compound	symmetry	theory	remark	theoretical energy band gap [eV]
Fe3Al2Si4	Cmcm	r2SCAN	-	0.00
ordered PrTe0.75Se0.25	Pm-3m	r2SCAN+rVV10	4f levels left out	0.00